r2SCAN+rVV10//rev-vdW-DF2 gives SiH3N(CH3)2 on the Si-terminated PtSi(011) surface (axes b < a < c) (remark: the same calculation in rev-vdW-DF2 missed its lab check on binding energies) a harmonic free energy of adsorption at 10 Pa (200 °C) of -0.21 eV, a harmonic free energy of adsorption at 10 Pa (300 °C) of 0.07 eV and a harmonic free energy of adsorption at 10 Pa (400 °C) of 0.34 eV.
PBE0-D3(BJ)//ωB97X-D3(BJ) gives the gas-phase insertion SnCl4 + SiH2 → Sn(SiH2Cl)Cl3 a reaction enthalpy at 298 K of -293.3 kJ/mol.
one-shot HSE06 on r2SCAN+rVV10 orbitals and geometries predicts that an isolated slab with 7 metal-atom layers built from bulk antipolar Pbca HfO2 in the (210) orientation (indexed on a 10.0 × 5.2 × 5.0 Å cell, bare) (remark: not checked against measurements) has a surface energy (mean of both faces) of 1.7 J/m², an energy relative to the bulk monoclinic (P21/c) phase of 622.7 meV per cation and an energy of the crystal that it was cut from relative to the bulk monoclinic (P21/c) phase of 56.9 meV per cation.
ωB97M-V//ωB97X-D3(BJ) gives the breakup of the free BN⁺ molecular ion into atomic nitrogen and B⁺ (parent molecule: boron mononitride) (remark: not checked against measurements) a dissociation energy at 0 K of 1.69 eV.
RPA@PBEsol//r2SCAN+rVV10 gives HF on Si0.5Ge0.5(100) where every dimer has OH on its Si atom and H on its Ge atom, these alternating sides along the row (coverage 0.82 per nm², intact) (remark: not checked against measurements; one random arrangement of the alloy) an adsorption energy (negative if bound) of -0.56 eV.
ωB97M-V//ωB97X-D3(BJ) predicts that the dissociation of GeH3(SiH3)⁻ into GeH2(SiH3) and H⁻ in the gas phase (remark: not checked against measurements; the ion is at best metastable) has a dissociation energy at 0 K of 2.25 eV.
LAK ΔSCF on r2SCAN geometries gives an O atom (bonded to 3 Hf at 2.12 to 2.42 Å and 1 Ti at 2.14 Å; 2.5 Å from the defect's centre; 2.2 Å into the amorphous HfO2 from the electrode's outer plane) at an O vacancy (4.3 Å into the amorphous HfO2 from the electrode's outer plane) in a stack of amorphous HfO2 sandwiched between TiN(001) electrodes (remark: atoms' shifts narrowly missed their lab check; one small model of the interface; the stack has a lower, rebuilt form) a core-level O 1s binding-energy shift (relative to the same atom without the defect) of 0.01 eV.
HSE06 predicts that the (Ge_Al + Vac_Al) complex in AlN (in its lowest form at each charge) (remark: not checked against measurements) has a transition level above the valence band top at a hydrostatic volume change of -1.5% (-1/-2) of 2.456 eV, a transition level above the valence band top at a hydrostatic volume change of +1.5% (-1/-2) of 2.386 eV, a transition level above the valence band top at -2% biaxial strain in the (001) plane (-1/-2) of 2.644 eV, a transition level above the valence band top at +2% biaxial strain in the (001) plane (-1/-2) of 2.152 eV, a transition level above the valence band top at -1% strain under uniaxial stress along [100] in the most favourable orientation (-1/-2) of 2.468 eV and a transition level above the valence band top at +1% strain under uniaxial stress along [100] in the most favourable orientation (-1/-2) of 2.371 eV.
transition-state theory on rev-vdW-DF2//r2SCAN+rVV10 gives the reaction OH* + EtSH → SEt* + H2O (EtSH = ethanethiol) on amorphous Al2O3 with 7.2 OH per 100 Å² of surface (1.11 nm² cell, gas at 10 Pa) (remark: this method missed its lab check on sticking probabilities; an unconfirmed saddle; one patch of a glass that a learned potential made; other bonds change too; the slab has a lower form; with estimated vibrations) a log10 of the net rate per site in s⁻¹, ignoring competing reactions (150 °C) of -8.9, a log10 of the net rate per site in s⁻¹, ignoring competing reactions (250 °C) of -6.6, a log10 of the net rate per site in s⁻¹, ignoring competing reactions (350 °C) of -5.0 and a log10 of the net rate per site in s⁻¹, ignoring competing reactions (450 °C) of -3.9.
rev-vdW-DF2 predicts that Ru(0001) with adsorbed OSiO has a shortest bond from adsorbate O to surface Ru of 2.07 Å, a shortest bond from adsorbate Si to surface Ru of 2.37 Å and a O-Si bond length within the adsorbate of 1.64 Å.
PBEsol on rescaled r2SCAN geometries predicts that the N_i defect in TiAl3 (space group I4/mmm, tetragonal) (most stable site, N next to 4 Al and 2 Ti, N taken from NH3 with release of H2) (remark: not checked against measurements) has a solution energy (without zero-point energy) of 0.14 eV and a solution energy (with zero-point energy from r2SCAN) of -0.28 eV.
r2SCAN+rVV10 gives layered hexagonal AlN doped with 8.33 cat% Sc, held flat (clamped to the wurtzite phase's (0001) plane at 0% biaxial strain, one quasi-random Al44Sc4N48 cell) (remark: not checked against measurements) a lattice constant a of 3.142 Å and a lattice constant c of 4.416 Å.
B2GP-PLYP-D3(BJ)//ωB97X-D3(BJ) predicts that the gas-phase dissociative electron attachment e⁻ + Ti(NH2)2(NMe2)2 → Ti(NH2)2(NMe2)⁻ + NMe2 (remark: not checked against measurements; a ground state's spin is unsure) has a thermochemical threshold energy at 0 K of 3.64 eV.
r²SCAN predicts that In on Zr's site in monoclinic ZrO2 (space group P21/c) (net spin 1 μB at charge 0 and 0 μB at charge -1) (remark: the same atoms are lower as another defect; depends on the cell's size) has a mass-weighted displacement ΔQ between the charge states (0/-1) of 0.52 amu^½ Å and a largest displacement of an atom between the charge states (0/-1) of 0.02 Å.
PBE0-D3(BJ)/SMD//B3LYP-D4 gives H2PO4⁻-mediated hydrolysis of the Si–O linkage in the SiO2 model compound Si(OH)F2-OSiH3 under aqueous conditions (3 further explicit waters, etchant at 1 mol/L, associative path) (remark: this method missed its lab check; the change with temperature is unreliable) a log10 of the Eyring rate per bond in s⁻¹ (80 °C, 1 mol/L of etchant) of 6.1 and a log10 of the Eyring rate per bond in s⁻¹ (160 °C, 1 mol/L of etchant) of 5.5.
r2SCAN+rVV10 gives a pseudomorphic Ag overlayer on Au(110) (2 monolayers) a work function of 4.19 eV, a shortest distance from the first layer to substrate Au of 2.92 Å, a Bader charge per atom of the first layer of 0.12 e, a magnitude of the top layer's Hirshfeld spin moment per atom of 0.00 μB and a top layer's d-band centre relative to the Fermi level of -4.28 eV.
r2SCAN+rVV10 gives ZrO2:Al (6.25 cat%) in the monoclinic P21/c phase with compensating V_O on 1.56% of sites (clamped to the polar phase's (001) plane at +2% biaxial strain, in its own lowest orientation, one quasi-random Zr30Al2O63 cell) a mean Born effective charge of Al of 3.33 e, a mean Born effective charge of Zr of 5.23 e and a mean Born effective charge of O of -2.60 e.
r²SCAN gives the recoil ejection of NH from the surface of rearranged form of amorphous Si3N4 with NH2 and NH (kick along the outward normal to the group NH as a whole, which has 2 N-Si bonds to the surface and whose N lies 2.12 Å below the highest atom, 1.16 nm² cell at 0 K) (remark: a learned potential made the glass) a mean length of its N-Si bonds to the surface (before the kick) of 1.75 Å, a N-H bond length within the group (before the kick) of 1.01 Å, a total Bader charge of the group (before the kick) of -1.51 e, a Bader charge of the kicked N (before the kick) of -1.97 e and a mean Bader charge of the Si bonded to it (before the kick) of 3.06 e.
B3LYP-D4/C-PCM predicts that the second transition state in the aqueous cleavage of the Si-Si bond of Si(OH)F-Si on an edge of a ten-atom cage cut from silicon and capped with H, as on a (100) face (a cluster model of silicon) by HF2⁻ (3 further explicit waters, etchant at 1 mol/L, associative path; at this point: Si-Si breaks) has a Si-Si distance (bond to the leaving group) of 3.677 Å and a magnitude of the imaginary frequency of 32 cm-1.
rev-vdW-DF2 gives Ta(NH2)I4 adsorbed on N-terminated ε-TaN(10-11) (remark: some starts fell apart, so it may be short-lived) a N-H bond length within the adsorbate of 1.03 Å.
PBEsol predicts that TaRuB (space group Pmma) (r2SCAN structure, axes b < c < a) has a product ρλ of resistivity and mean free path (constant mean free path, along a) of 19.8 ×10⁻¹⁶ Ω m², a product ρλ of resistivity and mean free path (constant mean free path, along b) of 6.34 ×10⁻¹⁶ Ω m², a product ρλ of resistivity and mean free path (constant mean free path, along c) of 68.6 ×10⁻¹⁶ Ω m² and a product ρλ of resistivity and mean free path (constant mean free path, from the conductivity's mean over directions) of 13.5 ×10⁻¹⁶ Ω m².
optB88-vdW//rev-vdW-DF2 gives atomic Si adsorbed on Co/Si-terminated CoSi(100) (remark: the same calculation in rev-vdW-DF2 missed its lab check) a formation energy (against SiH4(g) and H2(g)) of -0.15 eV.
HSE06 on r2SCAN geometries gives an O atom (neighbours Ga at 1.83 Å (which has 4 O), Ga at 1.86 Å (4 O); H at 2.22 Å; 2.22 Å from the defect) at interstitial H (charge 0; as H on metal; nearest metals Zn at 1.7 Å, Ga at 2.1 Å, Ga at 2.6 Å, Ga at 2.7 Å and Ga at 3.1 Å) in non-crystalline In–Ga–Zn oxide with [In]:[Ga]:[Zn] = 1:4:1 (remark: a learned potential made the glass; this form is never the stable one in HSE06) a net s spin on the atom (in its PAW sphere) of 0.004 electrons and a net p spin on the atom (in its PAW sphere) of 0.075 electrons.
r2SCAN with HSE06 band edges gives the Al_Hf defect in ordered Hf0.5Zr0.5O2 (space group P21, monoclinic) (an ordered alloy) (remark: this method missed its lab check on levels) a zero phonon line (electron capture at charge 0) of 4.61 eV, a relaxation energy (electron capture at charge 0) of 1.31 eV, a mean phonon energy (electron capture at charge 0) of 54 meV, a lower bound on the Huang Rhys factor (electron capture at charge 0) of 24.4, a classical barrier to nonradiative capture (electron capture at charge 0) of 2.07 eV and an emission width at 300 K (electron capture at charge 0) of 0.71 eV.
r²SCAN gives an Ru atom inserted into amorphous Ru37Ta37N26 (relaxed from the largest voids, mean over sites) (remark: this method missed its lab check; a learned potential made the glass; single hops understate the barrier to diffusion) a barrier of the easiest single hop of 1.44 eV and a solution energy at the easiest hop's saddle (against bulk Ru) of 2.58 eV.
scalar-relativistic CCSD(T) gives an isolated pair of neutral Be and Ta atoms (lowest electronic state found, classical scattering by the repulsive part of the potential, by centre-of-mass energy) (remark: not checked against measurements) a momentum-transfer cross section (at 100 eV) of 2.35 Å², a momentum-transfer cross section (at 300 eV) of 1.32 Å², a momentum-transfer cross section (at 1000 eV) of 0.615 Å² and a momentum-transfer cross section (at 3000 eV) of 0.271 Å².
LDA on r2SCAN+rVV10 geometries gives Si_Al substitutional defect at the 180° DW on (21-30) in wz-AlN (an IDB* with a kink every 2½ cells, whose step moves those kinks, at -2% biaxial strain across the polar axis, charge +1, one defect per 81 Å² of wall) (remark: not checked against measurements; uncorrected for its images' field, which can attract the wall) a barrier for the wall to step through the defect (easier direction) of 1.749 eV, a barrier for the wall to step through the defect (harder direction) of 1.750 eV, a highest overall climb for the wall to pass the defect (easier direction) of 1.750 eV and a highest overall climb for the wall to pass the defect (harder direction) of 1.792 eV.
scalar-relativistic PBE0 gives a single gas-phase pair of neutral Be and Ru atoms (lowest electronic state found, classical scattering by the repulsive part of the potential, by centre-of-mass energy) (remark: not checked against measurements) a momentum-transfer cross section (at 100 eV) of 2.13 Å², a momentum-transfer cross section (at 300 eV) of 1.19 Å², a momentum-transfer cross section (at 1000 eV) of 0.534 Å² and a momentum-transfer cross section (at 3000 eV) of 0.223 Å².
RPBE//rev-vdW-DF2 predicts that the reaction SiH3Br* → SiH2Br* + H* on Si-terminated TiSi(210) (axes b < c < a) (remark: it probably has a faster way to split) has an activation barrier from the adsorbed reactant of 0.18 eV and an energy of the transition state relative to the gas-phase reactant of -0.45 eV.
DD-r2SCAN predicts that Bi on Si's site in alpha-quartz SiO2 (space group P3221) (in its lowest form at each charge) (remark: not checked against measurements) has a transition level above valence band (+1/0) of 3.82 eV, a pressure coefficient of the transition level's height above the valence band (+1/0) of 101 meV/GPa and a pressure coefficient of the transition level's depth below the conduction band (+1/0) of 28 meV/GPa.
LAK + Boltzmann transport with a constant relaxation time gives LiIrB (space group Fddd, orthorhombic) (r2SCAN structure, axes a < b < c) (remark: the same calculation in r2SCAN missed its lab check on Hall coefficients for a constant mean free path) an ordinary weak-field Hall coefficient at 295 K (negative if electron-like) (field along a) of 15.1 ×10⁻¹⁰ m³/C, an ordinary weak-field Hall coefficient at 295 K (negative if electron-like) (field along b) of 11.6 ×10⁻¹⁰ m³/C, an ordinary weak-field Hall coefficient at 295 K (negative if electron-like) (field along c) of -21.9 ×10⁻¹⁰ m³/C and an ordinary weak-field Hall coefficient at 295 K (negative if electron-like) (averaged over directions) of 1.60 ×10⁻¹⁰ m³/C.
ωB97M-V/C-PCM//B3LYP-D4 gives Si–Si scission by aqueous HF/H3O⁺ in Si(SiH3)2(OH)-SiH3 (Si cluster model) (3 further explicit waters, etchant at 1 mol/L, its parts already together, associative path) (remark: this method missed its lab check; the change with temperature is unreliable) a log10 of the Eyring rate per bond in s⁻¹ (80 °C, 1 mol/L of preassociated etchant) of -9.8.